## formation of [Rh(SO4)(H2O)5]⁺ and H2O from [Rh(H2O)6]³⁺ and SO4²⁻ in aqueous solution, ligand, in any protonation state: sulfate
r²SCAN-D4/SMD//B3LYP-D4 with 12 explicit outer waters results
remark: the same calculation in ωB97M-V/SMD missed its lab check; the method's mean absolute error on like measurements is 2.9 log units
log10 of the binding constant at 25 °C: 7.9

## the aqueous equilibrium [Co(H2O)6]²⁺ + C6H12NO4⁻ ⇌ [Co(C6H12NO4)(H2O)2]⁺ + 4 H2O, ligand, in any protonation state: bicinate
ωB97M-V/SMD//B3LYP-D4 with no outer waters results
remark: this method missed its lab check; the method's mean absolute error on like measurements is 9.3 log units
log10 of the binding constant at 25 °C: 17.6
standard Gibbs energy of reaction at 25 °C: -100.6 kJ/mol

## formation of [Pt(C2O4)2]²⁻ from [Pt(C2O4)(H2O)2] and C2O4²⁻ with release of 2 H2O in aqueous solution, ligand, in any protonation state: oxalate
r²SCAN-D4/SMD//B3LYP-D4 with 12 explicit outer waters results
remark: the same calculation in ωB97M-V/SMD missed its lab check; the method's mean absolute error on like measurements is 2.9 log units
log10 of the binding constant at 25 °C: 4.7